Simulation summary

TASK run on near-interfacial germanium vacancy in a SiO2/Si0.5Ge0.5 heterostructure ((001) orientation, Si0.5Ge0.5 strained to match Si), in the Si0.5Ge0.5, 9.1 Å away from interface 2, site bonded to 2 germanium and 2 silicon atoms (remark: one site in one model; not converged with the cell's size; the same calculation in HSE06 missed its lab check) finished: thermodynamic charge transition level ε(0/-1) referenced to the Si0.5Ge0.5 valence band maximum = 0.05 eV